Computed values

formula & space group & theory & m$_e$* along a [m_e] & m$_e$*[001] [m_e] & m$_e$*[010] [m_e] \\
\hline
Sm$_2$FeN$_3$ & Immm, #71 & DFT-r2SCAN & 0.24 & 0.51 & 1.2 \\